RbScGeCl₆ (space group #149) was studied in r2SCAN+rVV10, where its formation enthalpy equals -1.95 eV atom⁻¹.